Task: estimate the PBEsol result for rhombohedral CdZnSnGeO$_{6}$ (R3, #146).
Answer: harmonic mean of the directional hole effective masses 2.433 m0

Task: estimate the PBEsol result for rhombohedral CaCNP (R3m, #160).
Answer: harmonic mean of the directional hole effective masses 0.436 m0

Task: estimate the PBEsol result for tetragonal B$_{3}$P$_{2}$As (I$\bar{4}$m2, #119) (+1% strain along [100], no Poisson relaxation).
Answer: harmonic mean of the directional hole effective masses 0.263 m0, energy relative to the unstrained structure 1.352 meV/atom and uniaxial stress (+ tensile, − compressive) 3.640 GPa

Q: What does PBEsol give for monoclinic Sc$_{5}$In$_{2}$N$_{7}$ (C2/m, #12) (-1.5% (001) biaxial strain) (remark: doubtful)?
A: The harmonic mean of the directional hole effective masses is 0.487 m0.

Task: estimate the PBEsol result for monoclinic InGa$_{2}$Al$_{2}$N$_{5}$ (Cm, #8) (+2.4% strain along [001], no Poisson relaxation) (remark: doubtful).
Answer: harmonic mean of the directional hole effective masses 0.925 m0

Q: What does PW91 give for trigonal Ga$_{2}$AlAs$_{3}$ (P3m1, #156) (+1.2% (0001) biaxial strain)?
A: The harmonic mean of the directional hole effective masses is 0.145 m0.

Q: What does LDA give for tetragonal YTaO$_{4}$ (P$\bar{4}$m2, #115)?
A: The harmonic mean of the directional hole effective masses is 1.326 m0.

Q: What does rev-vdW-DF2 give for trigonal ScGe$_{2}$SbTe$_{5}$ (P3m1, #156) ([11$\bar{2}$0]–[0001] shear strain: +1.5%)?
A: The harmonic mean of the directional hole effective masses is 0.130 m0, the energy relative to the unstrained structure is 0.674 meV/atom and the τ is 0.491 GPa.

Task: estimate the LDA result for orthorhombic W$_{2}$TeO$_{9}$ (Cmmm, #65) ([100]–[001] shear strain: +3%).
Answer: harmonic mean of the directional hole effective masses 1.681 m0

Task: estimate the PBE result for GeSiN2O (Cc) (+1.5% biaxial strain in the (100) plane, other dimensions held) (remark: doubtful).
Answer: harmonic mean of the directional hole effective masses 4.707 m0

Task: estimate the PBEsol result for orthorhombic HfTi$_{3}$O$_{8}$ (Cmmm, #65).
Answer: harmonic mean of the directional hole effective masses 2.686 m0

Task: estimate the PBEsol result for LaLuY2O6 (Pm) (-3% uniaxial strain along [010]) (remark: doubtful).
Answer: harmonic mean of the directional hole effective masses 1.107 m0

Q: What does PBE give for tetragonal ZrSiO$_{4}$ (P4/nbm, #125) ([100]–[001] shear strain: +1.5%) (remark: doubtful)?
A: The harmonic mean of the directional hole effective masses is 1.925 m0.

Q: What does mBJ give for BaHfSi3O9 (P-6c2)?
A: The harmonic mean of the directional hole effective masses is 3.711 m0.

Task: estimate the PBEsol+D3 result for Ca3PbF8 (Pm-3m).
Answer: harmonic mean of the directional hole effective masses 2.165 m0, VRH shear modulus G 39.19 GPa, VRH Young's modulus 103.0 GPa, stiffness matrix element C11 156.0 GPa and stiffness matrix element C12 60.66 GPa

Task: estimate the r2SCAN result for NaCl-type BaSe (at p = 0.5 GPa).
Answer: harmonic mean of the directional hole effective masses 0.502 m0